First-principles data

G0W0 with the Bethe-Salpeter equation (from r²SCAN) gives Zn8B12O25 [P-43m] a theoretical optical gap by G0W0 and the Bethe-Salpeter equation of 5.29 eV and a theoretical binding energy of the exciton that the optical gap counts of 0.76 eV.
G0W0 with the Bethe-Salpeter equation (from r²SCAN) gives Ba2Sr2O(O2)3 [Pmma] a theoretical optical gap by G0W0 and the Bethe-Salpeter equation of 4.51 eV, an energy of the lowest direct exciton by G0W0 and the Bethe-Salpeter equation of 4.51 eV and a theoretical binding energy of the exciton that the optical gap counts of 0.91 eV.
G0W0 with the Bethe-Salpeter equation (from r²SCAN) predicts that Ga5O6N [P63mc] has a theoretical optical gap by G0W0 and the Bethe-Salpeter equation of 4.31 eV, an energy of the lowest direct exciton by G0W0 and the Bethe-Salpeter equation of 4.31 eV and a theoretical binding energy of the exciton that the optical gap counts of 0.29 eV.
G0W0 with the Wannier-Mott model (from r²SCAN) predicts that Zr3Mg2CaN6 [Fddd] (remark: with the binding by the Wannier-Mott model) has a theoretical optical gap by G0W0 and the Bethe-Salpeter equation of 1.36 eV and an energy of the lowest direct exciton by G0W0 and the Bethe-Salpeter equation of 1.36 eV.